Calculated properties

- NH2/NH-terminated β-Si3N4(0001) (6.0 NH2/nm², 6.0 NH/nm²), etch step (*N)2(*NH)SiBr + HF(g) → (*N)2(*NH)SiF + HBr(g) (HF replacing Br), 1.50 nm² surface cell: HSE06-D3(BJ)//r2SCAN+rVV10 with a CCSD(T) cluster correction (remark: r2SCAN+rVV10 missed its lab check on barriers) activation barrier (from the adsorbed state) 1.89 eV